First-principles data

| Compound | Space group | Case | Functional | Result |
|---|---|---|---|---|
| RaGa2Br6 | R3 | sheet, 1-layer-thick film | r2SCAN+D3(BJ)+SOC | formation energy -1.52 eV/atom |
| BaLa2FeS5 | I4/mcm | Sb_Fe defect, 1 out of 4 | r2SCAN | lattice constant a 8.040 Å; lattice constant c 13.83 Å; mean distance from the doped site to its 4 nearest neighbours 2.510 Å; change in volume per atom 2.978 % |